Computed values

optB88-vdW//rev-vdW-DF2 predicts that the elementary step CHCHCHC* → C2H2* + CHC* on RhAl(110) with mixed Al/Rh termination (remark: not checked against measurements) has a reaction energy (each species adsorbed separately) of -0.04 eV.
rev-vdW-DF2 gives the surface reaction Al(C2H5)3_ads → Al(C2H5)2_ads + C2H5_ads on Al3Ta(110), Al termination (remark: this method puts whole depositions too far uphill) a reaction energy (each species adsorbed separately) of 0.13 eV.
r2SCAN+rVV10//rev-vdW-DF2 predicts that the ligand detachment step on RuAl(100) with Al termination (Ru(CH3CH(CH2)CH3)Cl3* → RuCl3* + CH3CH(CH2)CH3*) (remark: this method puts whole depositions too far uphill; a bond is so stretched that an adsorbate may be little more than its pieces) has a reaction energy (each species adsorbed separately) of 0.66 eV.
optB88-vdW//rev-vdW-DF2 gives the reaction Ir(hfac)(CO)2* → Ir(hfac)(CO)* + CO* on Ir(111) (hfac: hexafluoroacetylacetonate) (remark: this method puts whole depositions too far uphill) a reaction energy (each species adsorbed separately) of -0.20 eV.